First-principles data

According to r²SCAN+D4, the (11-20) surface plane of BaAuO2 [R-3m, #166] (8.4 Å film) (remark: doubtful: it includes the strain energy of another functional's geometry) has a surface formation energy of 0.48 J/m^2. At the AM05 level, the (100) surface plane of CaAu2GaAl [I-4m2, #119] (6.2 Å film) (remark: doubtful: it includes the strain energy of another functional's geometry) shows a surface formation energy of 1.12 J/m^2. At the SevenNet-l3i5 (machine-learned potential) level, the (001) surface of PdAg2 [Pnma] (18.1 Å film) shows a surface formation energy of 0.97 J/m^2. At the LDA level, the (100) surface plane of Ca3Zn [Pnma, #62] (3.9 Å film) (remark: doubtful: it includes the strain energy of another functional's geometry) shows a surface formation energy of 0.88 J/m^2. At the HSE level, the (11-20) surface of SrNiH6 [R-3m] (4.7 Å film) shows a surface formation energy of 0.48 J/m^2. At the r²SCAN+rVV10 level, the (010) surface plane of Ca2Fe2Ge2N [C2/m, #12] (9.8 Å film) (remark: doubtful: it includes the strain energy of another functional's geometry) shows a surface formation energy of 1.80 J/m^2. At the WC level, the (001) surface plane of Ba2CuO4 [I4/mmm, #139] (12.8 Å film) shows a surface formation energy of 0.41 J/m^2. At the HSE level, the (10-10) surface plane of Y4PdAg2Ga [R-3m, #166] (5.8 Å film) (remark: doubtful: it includes the strain energy of another functional's geometry) shows a surface formation energy of 1.16 J/m^2. According to WC, the (010) surface plane of LaYCo2 [Amm2, #38] (4.0 Å film) (remark: doubtful: it includes the strain energy of another functional's geometry) has a surface formation energy of 1.45 J/m^2. At the HSE level, the (100) surface plane of LaRhNP [P4/nmm, #129] (7.8 Å film) (remark: doubtful: it includes the strain energy of another functional's geometry) shows a surface formation energy of 1.45 J/m^2. According to HSE, the (100) surface plane of Zr4N5 [I4/m, #87] (7.2 Å film) (remark: doubtful: it includes the strain energy of another functional's geometry) has a surface formation energy of 1.48 J/m^2. According to rMS-RPBEl, the (100) surface plane of MgTiIrPt [I-4m2, #119] (8.3 Å film) (remark: doubtful: it includes the strain energy of another functional's geometry) has a surface formation energy of 2.05 J/m^2. At the MACE-MPA-0 (machine-learned potential) level, the (110) surface plane of ordered Hf0.5Zr2.5Ru2 [P4/mmm, #123] (4.6 Å film) shows a surface formation energy of 1.67 J/m^2. According to r²SCAN, the (10-10) surface plane of Sc3IrGa5 [P-62m, #189] (17.1 Å film) has a surface formation energy of 1.62 J/m^2. According to HISS, the (10-10) surface plane of ordered SrNi2Ge0.5Si0.5 [P-3m1, #164] (7.0 Å film) (remark: doubtful: it includes the strain energy of another functional's geometry) has a surface formation energy of 1.40 J/m^2. At the PET-OMAD-S (machine-learned potential) level, the (11-20) surface plane of YRhAl4Ge2 [R-3m, #166] (10.2 Å film) shows a surface formation energy of 1.34 J/m^2. According to PET-MAD-S 1.6 (machine-learned potential), the (100) surface plane of CuGa2AsTe2 [I-4m2, #119] (10.4 Å film) has a surface formation energy of 0.51 J/m^2. According to GGA-PBEsol, the (010) surface plane of LaCoC2 [Cc, #9] (13.5 Å film) has a surface formation energy of 1.41 J/m^2. According to GGA-PBEsol, the (10-10) surface plane of PtAgBi2 [P-3m1, #164] (11.5 Å film) has a surface formation energy of 0.70 J/m^2. According to SOGGA, the (010) surface plane of CsNa2F3 [Immm, #71] (4.6 Å film) (remark: doubtful: it includes the strain energy of another functional's geometry) has a surface formation energy of 0.27 J/m^2. At the PBEsol+SOC level, the (001) surface plane of Ti4VN4 [I4/m, #87] (6.3 Å film) (remark: doubtful: it includes the strain energy of another functional's geometry) shows a surface formation energy of 1.73 J/m^2. According to r²SCAN, the (010) surface plane of RbAgHgSe2 [C2/m, #12] (6.6 Å film) has a surface formation energy of 0.22 J/m^2. At the HSE level, the (010) surface plane of Cd3O2S [Cc, #9] (5.7 Å film) shows a surface formation energy of 0.50 J/m^2. According to r²SCAN, the (010) surface of Sr2SiO4 [Fddd] (5.1 Å film) has a surface formation energy of 0.71 J/m^2. At the rMS-RPBEl level, the (110) surface of Zr4RuRh [P4/mmm] (9.3 Å film) (remark: doubtful: it includes the strain energy of another functional's geometry) shows a surface formation energy of 1.70 J/m^2. According to r²SCAN, the (100) surface plane of Sc3SiSe [P2_1/m, #11] (14.9 Å film) has a surface formation energy of 0.87 J/m^2. At the LDA level, the (010) surface plane of ordered Hg0.5Zn0.5S0.5Se0.5 [Pm, #6] (18.1 Å film) (remark: doubtful: it includes the strain energy of another functional's geometry) shows a surface formation energy of 0.39 J/m^2. At the r²SCAN level, the (010) surface plane of CdZn2O3 [Cc, #9] (10.1 Å film) shows a surface formation energy of 1.05 J/m^2. At the HSEsol+SOC level, the (001) surface of NiGe [P4/nmm] (9.6 Å film) (remark: doubtful: it includes the strain energy of another functional's geometry) shows a surface formation energy of 1.72 J/m^2. According to GGA-PBEsol, the (101) surface of FePt4Pd [P4/mmm] (10.6 Å film) has a surface formation energy of 2.17 J/m^2. According to r²SCAN, the (110) surface plane of TiV2Ir [Ama2, #40] (5.9 Å film) has a surface formation energy of 3.05 J/m^2. At the AM05 level, the (010) surface plane of BaScCuTe3 [P2_1/m, #11] (8.5 Å film) (remark: doubtful: it includes the strain energy of another functional's geometry) shows a surface formation energy of 0.44 J/m^2.